Computed values

* Sr2As6O11 (P1, triclinic): HSE06 hybrid DFT calculated direct band gap 4.53 eV, calculated fundamental gap including spin–orbit effects 4.26 eV
* Li2CdNiF6 (R3, rhombohedral): HSE06 hybrid DFT calculated direct band gap 5.64 eV
* Gd2TiO5 (Pnma): HSE06 hybrid DFT calculated direct band gap 4.82 eV
* C9H17NO4 (P21, monoclinic): HSE06 hybrid DFT calculated direct band gap 6.81 eV, calculated fundamental gap including spin–orbit effects 6.81 eV
* C12H11N3O (P21, monoclinic): HSE06 hybrid DFT calculated direct band gap 3.01 eV, calculated fundamental gap including spin–orbit effects 2.86 eV
* Ba3Al2UO8 (P-3m1): HSE06 hybrid DFT calculated direct band gap 3.27 eV
* CsCdMoF6 (Imma, orthorhombic): HSE06 hybrid DFT calculated direct band gap 3.35 eV
* KNiPaS3 (Cmcm, orthorhombic): HSE06 hybrid DFT calculated direct band gap 1.54 eV, calculated fundamental gap including spin–orbit effects 1.46 eV, calculated smallest direct gap including spin–orbit coupling (SOC) 1.46 eV
* C22H20N6NiS4 (P-1, triclinic): r2SCAN+rVV10 calculated direct band gap 1.24 eV
* Na2GeOsO6 (P1, triclinic): HSE06 hybrid DFT calculated direct band gap 1.83 eV
* titanite-type NaFe(AsO4)F: HSE06 hybrid DFT calculated direct band gap 3.84 eV
* Mn5SnO8 (C2, monoclinic): HSE06 hybrid DFT calculated direct band gap 1.37 eV, calculated fundamental gap including spin–orbit effects 1.24 eV